Simulation summary

Crystal	Symmetry	System	Theory	Remark	Result
rutile TiO2	-	Ta substitutional on Ti, charge 0, spin 1/2, about C2v symmetry, nucleus: Ti with 6 O at 1.86 to 2.03 Å, 2.86 Å from the atom with the most spin, the lower in isotropic coupling's size of 2 such	HSE06	hardly checked against measurements for such a metal; the defect's images may have set the spin's place; much of the isotropic part may be the PAW potential's error; the orbital term is left out, and may be large	⁴⁷Ti isotropic hyperfine coupling constant 1.37 MHz
clean amorphous Al2O3	-	C atom (in C2H5; bonded to 2 H and C, and to Al of the surface) of reacted ZnEt2 (split into C2H5Zn (on O) and C2H5 (on Al)), adsorption density 0.90 nm⁻²	r²SCAN ΔSCF on r²SCAN+rVV10 geometries	not checked against measurements; one small patch, and a learned potential made the glass; other products may be lower	C 1s BE shift from C bonded to 2 H, C and Zn in gaseous ZnEt2 -0.51 eV; ΔE_i for C 1s relative to C bonded to 2 H, C and Zn in gaseous ZnEt2 0.16 eV; final-state (screening) part of the C 1s shift (relative to C bonded to 2 H, C and Zn in gaseous ZnEt2) -0.67 eV
bare (11-20) face of 4H-SiC	-	Cl atom (bonded to Si, and to Si of the surface) of intact adsorbed SiMe3Cl, adsorption density 0.93 nm⁻²	PBEsol ΔSCF on r²SCAN+rVV10 geometries	not checked against measurements; at best metastable, as a reacted form is lower	ΔBE(Cl 2p3/2) relative to gas-phase (CH3)3SiCl (Cl bonded to Si) 0.40 eV
reaction Ni(tmeda)Cl2(g) + 2/3 NH3(g) → Ni(s) + tmeda(g) + 1/3 N2(g) + 2 HCl(g)	-	tmeda: tetramethylethylenediamine	RPBE//rev-vdW-DF2	this method missed its lab check, putting depositions too far uphill	reaction energy without zero-point or thermal corrections 0.86 eV; reaction free energy at 200 °C with each gas at 1 bar -0.70 eV; reaction free energy at 300 °C with each gas at 1 bar -0.97 eV; reaction free energy at 400 °C with each gas at 1 bar -1.23 eV
rearranged form of bare monoclinic HfO2(001), then modified (added HCl: 2.8 per nm²)	-	recoil ejection of HfCl from the surface, HfCl launched as a whole along the outward normal, its Hf having 5 bonds to surface O and lying 2.05 Å below the outermost atom, 1.06 nm² surface cell, T = 0 K	r²SCAN	on a coarse k-mesh that may miss the band edges	calculated slab band gap before the recoil 4.28 eV
NH2/NH-terminated β-Si3N4(0001) (6.0 NH2 nm⁻², 6.0 NH nm⁻²)	-	band of the N-H stretch of hydrogen-bonded NH2 bonded to Si (the higher in wavenumber of 2 such; one mode per cell) at the reacting site after the step N-Hf(NH2)(NMe2)2* + NH3 → N-Hf(NH2)2(NMe2)* + HNMe2 (earlier: Hf(NMe2)4 binds at N-H and loses NMe2 as HNMe2, then NH3 replaces the grafted group's NMe2 with NH2, releasing HNMe2), in-plane cell area of 1.5 nm²	GGA-PBEsol	not checked against measurements; another conformer than in r2SCAN+rVV10; the product may have lower forms	IR intensity per cell from the dynamic dipole normal to the surface 16 km/mol
*N2H4 → *NH2NH + *H on Ir(111) predosed with chlorine to 7.8 atoms nm⁻²	-	in-plane cell area 1.03 nm²	harmonic transition-state theory on optB88-vdW//rev-vdW-DF2	the same calculation in rev-vdW-DF2 missed its lab check on clean surfaces' barriers; the barrier may be too high, as the path starts above the reactants' lowest state; the layer rearranges into a higher form than its reference, and a lower one may exist; the search may have missed a lower arrangement of the layer	300 °C reverse rate constant per site at unit coverages, log10(k/s⁻¹) 6.2
InSb (F-43m) with P on 3.12% of the Sb sites (4.5×10²⁰ cm⁻³)	-	periodic array of neutral dopants, at the undoped r2SCAN+rVV10 lattice, no spin-orbit coupling	HSE06 on r²SCAN geometries	not checked against measurements	rms electron–impurity matrix element times supercell volume at momentum transfer 0.83 Å⁻¹, 0.74 eV from the band edge 140 eV Å³
interstitial carbon close to the interface of Al2O3 with the (0001) face of 4H-SiC	-	a-Al2O3 on 4H-SiC(000-1), C face, interface 2, 4.0 Å into the Al2O3, neighbours 1 Al, 2 O at q = +2, 5 Al at q = -4	HSE06	one site in one model; its depth differs with its charge; this method missed its lab check	C-13 isotropic hyperfine constant (A_iso) on the maximum-spin atom, charge state -1 54.7 MHz
reconstructed hydroxylated tetragonal SrTiO3(001), SrO-terminated, with OH bridging two Sr and lattice OH, after adsorbing 0.8 HCl per nm²	-	surface area of 1.21 nm² per cell	r²SCAN+rVV10	a rebuilt layer, which a real surface needn't reach	average Bader charge on added H atoms coordinated to 1 O 0.64 e; ⟨d(H–O)⟩ for added H bonded to 1 O 1.001 Å
bare, unpassivated (-111) surface of the monoclinic polymorph of ZrO2	-	surface Zr atom (bonded to 6 O, and to I of the adsorbate; 1.4 Å below the adsorbate-free surface's top heavy atom; one of 4 alike) beside intact adsorbed HfI4, adsorption density 0.75 nm⁻²	HSE06 ΔSCF on r²SCAN+rVV10 geometries	its lab check passed, but had no case like this; less sure for a transition metal in a compound	Zr 3d5/2 relative binding energy (substrate line set to zero) -0.20 eV
free monolayer of h-BN	-	one impact of a neutral 25 eV Ne atom, incident along the surface normal, aim point 0.1 Å from the topmost B, trajectory 0.10 Å from a top B and 1.38 Å from a top N, T = 0 K, depth measured down from the topmost host atom (negative above)	r²SCAN molecular dynamics	one trajectory, not a mean	E_k(projectile) at t = 0.8 fs 25.00 eV; E_k(projectile) at t = 5 fs 24.82 eV; E_k(projectile) at t = 9.3 fs 23.21 eV; E_k(projectile) at t = 14.5 fs 11.98 eV; E_k(projectile) at t = 16.4 fs 4.63 eV; E_k(projectile) at t = 34.2 fs 1.56 eV
As substituting for Al near the interface of Al2O3 with the cation-terminated In0.5Ga0.5As(001) surface	-	5.8 Å into the amorphous Al2O3 from interface 1, the upper cation-terminated (001) face of In0.5Ga0.5As against Al2O3, at a site bonded to 5 O	HSE06	one site in one model; one charge is only metastable; includes a wider rearrangement of the stack; not converged with the cell's size; this method missed its lab check	E(+1/0) − E_V, with E_V of amorphous Al2O3 0.68 eV; E_CBM(a-Al2O3) − ε(+1/0) 4.76 eV
amorphous La2Si2O7	-	reaction Si-O + H2 → Si-H + H-O of one molecule with one Si-O bond, at one 1.64 Å bond picked for a low product, with the attacked Si bonded to 4 O, and the leaving O to 1 Si and 2 La at angles of 96° and 108° to the bond, with the molecule beside it, before it reacts	r²SCAN+rVV10	a learned potential made the glass; other bonds change too	net charge on the attacked Si by Bader partitioning 3.20 e; Bader effective charge of the departing O atom -1.52 e; net atomic charge of the molecule's attacking H from Bader analysis -0.07 e; Bader charge on the transferred H atom 0.04 e
gaseous GeCl3(StBu)	-	name: (tert-butanethiolato)trichlorogermane	binary-encounter-Bethe (BEB) theory on G0W0 levels//ωB97X-D3(BJ)	not checked against measurements	peak position of the electron-impact ionization cross section 68 eV
interstitial carbon close to the interface of SiO2 with the (11-20) face of 4H-SiC	-	2.5 Å into the amorphous SiO2 from interface 2, bonded to 2 O + 1 Si at charge +2, bonded to 2 O + 1 Si at charge -2, Fermi level at the VBM of 4H-SiC, against graphite	r²SCAN	one site in one model; includes a wider rearrangement of the stack; not checked against measurements	ΔE_f, charge state 0 3.06 eV
RhSi	Pnma	Ar interstitial defect, minimum-energy configuration, Ar_Si plus kicked-out Si, Ar coordination 4 Rh + 3 Si, off-lattice host Si	r²SCAN	-	minimum Ar-Rh distance 2.29 Å; minimum Ar-Si distance 2.50 Å; off-center displacement of Ar from the vacancy at the nearest ideal Si site 0.66 Å
monoclinic Ga2O3	-	F substitutional on O paired with a Ti substitutional on Ga, charge +1, spin 1/2, on the O site with 3 Ga at a mean 1.91 Å and the Ga site with 6 O at a mean 2.00 Å, about C1 symmetry, nucleus: Ga with 4 O at 1.82 to 1.87 Å, 3.39 Å from the atom with the most spin	DD-PBE0 on HSE06 geometries	the isotropic part lacks core polarization	isotropic hf interaction constant a of ⁶⁹Ga 20.0 MHz; Ga-69 dipolar hyperfine constant A_dip (A∥ = A_iso + 2A_dip) 0.93 MHz
amorphous multicomponent oxide with In, Ga and Zn cations in a mole ratio of 3:2:1	-	Ga atom (bonded to 5 O; 3.21 Å from the defect) at an O vacancy holding two H (charge +2; as one H on metal and a hydroxyl; the missing O was bonded to 2 In, 1 Ga and 1 Zn; nearest metals Zn at 1.8 Å, Ga at 1.9 Å, In at 2.8 Å, In at 2.8 Å and In at 3.2 Å)	HSE06 on r²SCAN geometries	such values missed their lab check; a learned potential made the glass	quadrupole interaction constant C_Q of the ⁷¹Ga nucleus -30.3 MHz
reaction AlCpCl* → AlCl* + (Cp)* on Al/Ru-terminated RuAl(110)	-	-	harmonic transition-state theory on r²SCAN+rVV10//rev-vdW-DF2	the same calculation in rev-vdW-DF2 missed its lab check on barriers; the slab's lower magnetic state isn't used	300 °C reverse rate constant per site at unit coverages, log10(k/s⁻¹) 7.5
perovskite BaTiO3 with 3 Nd for Ba and 3 Al for Ti in 8 formula units	-	one quasi-random cell, stress-free, space group P1, pseudocubic axes a ≤ b ≤ c	LDA	the same calculation in PBEsol on the r2SCAN+rVV10 structure missed its lab check	ε_∞ along a 5.66; b-axis optical permittivity 5.75; high-frequency relative permittivity parallel to the c axis 5.77
α-cristobalite SiO2(101) surface with 4.9 single silanol groups per nm²	-	band of the O-C stretch of CH3 bonded to O (one mode per cell) at the reacting site after the step O-H* + SiMe3(OMe) → O-SiMe2(OMe)* + CH4, in-plane cell area of 1.6 nm²	GGA-PBEsol	the product may have lower forms	mean bond distance of the stretching bonds 1.435 Å
ZnSe	-	Al substitutional on Zn paired with a N substitutional on Se, charge 0, C3v symmetry, atom: the defect's Al, with 1 N and 3 Se as neighbours	r²SCAN	-	largest wavenumber from the one-atom partial Hessian (rest of the lattice frozen) 425 cm⁻¹; single-atom vibrational frequency along the axis of intermediate stiffness with all other atoms frozen 288 cm⁻¹; lowest vibrational wavenumber from the single-atom partial Hessian (all other atoms frozen) 287 cm⁻¹
Si	Fd-3m	tantalum interstitial at the 90° Shockley partial, Burgers vector 1/6⟨112⟩, line along ⟨110⟩, glide plane (111), core structure: glide set, with the single-period reconstruction, one defect per 15.4 Å of line	r²SCAN	this method missed its lab check; the clean core has a lower form, which was corrected for	dislocation binding energy for a Fermi level 0.08 eV above the valence band maximum, positive if attractive 0.88 eV; dislocation binding energy for a Fermi level 0.59 eV above the valence band maximum, positive if attractive 0.88 eV
amorphous multicomponent oxide with In, Ga and Zn cations in a mole ratio of 1:3:6	-	Zn atom (bonded to 4 O; to 5 O without the defect; 2.43 Å from the defect) at an O vacancy (charge 0; the missing O was bonded to 3 In and 1 Zn; nearest metals In at 2.0 Å, Zn at 2.4 Å, In at 2.5 Å, In at 2.5 Å and In at 3.0 Å)	HSE06 on r²SCAN geometries	such values missed their lab check; a learned potential made the glass; it may ionize in a larger cell	⁶⁷Zn quadrupolar coupling constant C_Q 22.1 MHz
B2H6 on θ-TaN(0001) with a full NH layer in place of the next N layer	-	molecularly adsorbed at 1.12 per nm²	r²SCAN+rVV10	an idealized termination	Bader net charge on the adsorbed molecule or its fragments -0.03 e; adsorbate-induced work-function shift, Δφ 0.13 eV
Cu	Fm-3m	free-standing 3.1 nm thick (111) film, 15 atomic layers, with 9 O atoms/nm² adsorbed in an ordered layer on the top face	RPBE on rescaled r²SCAN geometries	this method missed its lab check on elements' work functions	average work function of the top and bottom surfaces 5.52 eV
NH2-, OH- and NH-terminated amorphous Si2N2O (1.7, 3.4 and 3.4 per nm², respectively)	-	C atom (bonded to H and 2 C) of intact adsorbed hexafluoroacetylacetone (enol), adsorption density 0.85 nm⁻²	PBEsol ΔSCF on r²SCAN+rVV10 geometries	its lab check passed, but had no case like this; one small patch, and a learned potential made the glass; the surface is metastable, as it has a lower form; at best metastable, as a reacted form is lower	C 1s binding energy (referenced to the vacuum level of the adsorbate-free surface, calibrated to one measured line) 289.63 eV
bare AlN(10-10)	-	Hf atom (in C9H24HfN3; bonded to 3 N, and to 2 N of the surface) of reacted Hf(NEtMe)4 (split into C9H24HfN3 (on Al and N) and C3H8N (on Al)), coverage 0.59 per nm²	HSE06 ΔSCF on r²SCAN+rVV10 geometries	its lab check passed, but had no case like this; its calibration, in a metal, may not carry over; other products may be lower; less sure for a transition metal in a compound	Hf 4f7/2 binding energy (referenced to the vacuum level of the adsorbate-free surface, calibrated to one measured line) 21.29 eV
SiO2 on Si0.75Ge0.25(110) strained to Si	-	O atom (bonded to 1 Si at 1.60 Å and 1 P at 1.60 Å with an angle of 148°; bonded to the added P; 3.0 Å into the amorphous SiO2 from the interface) at a Si dangling bond (backed by three O) with P in place of the Si (charge 0; 4.3 Å into the amorphous SiO2 from the interface) in a stack	PBEsol ΔSCF on HSE06 geometries	atoms' shifts narrowly missed their lab check; one small model of the interface	O 1s core-level shift with respect to the mean binding energy in the interior of a-SiO2 without the defect -0.06 eV; initial-state term of the O 1s XPS chemical shift, measured from the mean peak position within the amorphous SiO2 layer of the model without the defect 0.27 eV; final-state relaxation component of the oxygen 1s photoemission shift from the average line inside the amorphous SiO2 before the defect is introduced -0.33 eV
cleavage of the Si–C bond in SiF3-CH2SiH3 (model cluster for SiC or SiCO) by aqueous NH2O⁻	-	3 additional explicit H₂O, etchant at 1 mol L⁻¹, associative reaction path	r²SCAN-D4/SMD//B3LYP-D4	this method missed its lab check	relative Gibbs energy of the pre-reactive complex (25 °C, separated reactants as zero) 25.6 kJ/mol; Gibbs free energy of the first intermediate (adduct) relative to the separated reactants at 25 °C -45.7 kJ/mol; ΔG(separated reactants → transition state 2) for forming the Si–O bond at 25 °C -6.0 kJ/mol; G_rel of intermediate 2 (adduct, 25 °C, reference: reactants at infinite separation) -16.5 kJ/mol; ΔG(separated reactants → TS3) at 25 °C with 3 H transfers in TS3 10.4 kJ/mol; Gibbs free energy change for forming the third intermediate (adduct) from the isolated reactants at 25 °C -13.4 kJ/mol
reaction MoHCp(CO)3* → MoH(cyclo[CCHCHCHCH])(CO)3* + H* on Mo(110) precovered with 11.4 O per nm²	-	in-plane cell area 1.75 nm²	harmonic transition-state theory on optB88-vdW//rev-vdW-DF2	the same calculation in rev-vdW-DF2 missed its lab check on clean surfaces' barriers; a bond is so stretched that an adsorbate may be little more than its pieces; it may split as it lands; the layer has a lower arrangement that the search missed; the barrier may be far too high, as the path may not begin at the reactant's lowest pose; may be too fast, as any rise to the separated fragments isn't counted	log₁₀ of the forward rate constant k_f (s⁻¹) at 200 °C -11.2; log₁₀ of the forward rate constant k_f (s⁻¹) at 300 °C -7.0; log₁₀ of the forward rate constant k_f (s⁻¹) at 400 °C -4.1